According to r2SCAN, strontium interstitial in amorphous La₂O₃ (total cell charge +2, mean over cells of the lowest-energy site) (remark: this method missed its lab check; a learned potential made the glass) has a distance from Sr to its nearest neighbor of 2.44 Å.